First-principles data

[PBEsol] SrIr2O6 (space group P-31m): formation energy = -1.33 eV/atom
[EAM (force field)] Ta2Mo (space group C2/m), (100) surface, 4.0 Å film: surface energy = 2.49 J/m2